Calculated properties

According to r2SCAN molecular dynamics, the Si recoil in Si2N2O (sinoite structure, axes c < b < a, bonded to 3 N and 1 O, 200-atom cell at 0 K, kicked along [0.4 -1 0.14], 32° from pointing at a bonded neighbour, on a line that passes 0.5 Å from the Si atom 3.0 Å ahead, one trajectory after a recoil of 56.3 eV) has a recoil atom kinetic energy after 413.24 fs of 0.19 eV.

According to r2SCAN molecular dynamics, the Al recoil in AlF3 (α-AlF3 structure, bonded to 6 F, 176-atom cell at 0 K, kicked along [1 -0.14 -0.86 -0.18], 22° from pointing at a bonded neighbour, on a line that passes 0.5 Å from the F atom 4.1 Å ahead, one trajectory after a recoil of 56.3 eV) has a recoil atom kinetic energy after 35.99 fs of 5.03 eV, a recoil atom kinetic energy after 54.38 fs of 0.13 eV, a recoil atom kinetic energy after 81.07 fs of 1.06 eV, a recoil atom kinetic energy after 122.58 fs of 1.77 eV, a recoil atom kinetic energy after 181.69 fs of 0.48 eV and a recoil atom kinetic energy after 271.8 fs of 0.25 eV.

According to r2SCAN molecular dynamics, the W recoil in WSe2 (2H polytype, bonded to 6 Se, 150-atom cell at 0 K, at r2SCAN+rVV10's lattice, kicked along [-0.32 1 -0.68 -0.47], 16° from pointing at a bonded neighbour, on a line that passes 0.7 Å from the Se atom 2.4 Å ahead, one trajectory after a recoil of 29.7 eV) has a recoil atom kinetic energy after 94.43 fs of 3.71 eV, a recoil atom kinetic energy after 142.3 fs of 1.89 eV, a recoil atom kinetic energy after 209.8 fs of 0.71 eV, a recoil atom kinetic energy after 318.81 fs of 0.07 eV, a recoil atom kinetic energy after 469.8 fs of 0.23 eV and a recoil atom kinetic energy after 709.74 fs of 0.06 eV.

According to r2SCAN molecular dynamics, the In recoil in cubic InP (F-43m, no. 216) (bonded to 4 P, 144-atom cell at 0 K, kicked about 3° off [111], 3° from pointing at a bonded neighbour, on a line that passes 0.1 Å from the P atom 2.5 Å ahead, one trajectory after a recoil of 11.9 eV) has a recoil atom kinetic energy after 73.28 fs of 1.07 eV, a recoil atom kinetic energy after 114.93 fs of 0.58 eV, a recoil atom kinetic energy after 167.11 fs of 0.35 eV, a recoil atom kinetic energy after 250.59 fs of 0.27 eV, a recoil atom kinetic energy after 375.81 fs of 0.22 eV and a recoil atom kinetic energy after 558.42 fs of 0.01 eV.